A nanosheet of gallium(II) sulfide (GaS) was studied in PBEsol, where its computed band gap equals 2.3 eV.